compound, symmetry, case, method, remark, result
trigonal TaNbCN, P3, "V_{Nb} (q = 0) center (3-fold site), 36-site supercell", PBE, -, density of states within about 0.4 eV of the Fermi level 0.297 states/eV per atom
Ba2FeNbO6, P4/mmm, "Cl substituting for O (next to 1 Fe and 1 Nb), 16.7% Cl", SCAN, not the ground state, density of states within about 0.4 eV of the Fermi level 0.205 states/eV per atom; spin polarisation near the Fermi level -64.25 %; net spin moment of the cell 3.904 μB; largest spin moment on one atom 3.689 μB
monoclinic NbSnS2Se2, P2/m, "P_{S} center, 1 out of 8", PBE+D3(BJ), -, density of states within about 0.4 eV of the Fermi level 0.352 states/eV per atom
Au2PbP2, Cmcm, "Al substituting for Pb, 25% Al", PBE, -, density of states within about 0.4 eV of the Fermi level 0.337 states/eV per atom